First-principles data

r2SCAN+rVV10 predicts that EtOH adsorbed on amorphous HfO2 with 6.7 OH per nm² (molecular adsorption, coverage 0.84 nm⁻²) (remark: one small patch, and a learned potential made the glass) has a shortest bond from adsorbate O to surface Hf of 2.40 angstrom, a largest-magnitude change in C-O bond length on adsorption (signed) of 0.019 angstrom and a largest-magnitude change in O-H bond length on adsorption (signed) of 0.012 angstrom.